First-principles data

1. ErFe₄Al₈ intermetallic (I4/mmm): r2SCAN Er 5d partial density of states at the Fermi level per eV per Er atom 0.50, Fe 3d partial density of states at the Fermi level per eV per Fe atom 0.86, Al 3p partial density of states at the Fermi level per eV per Al atom 0.18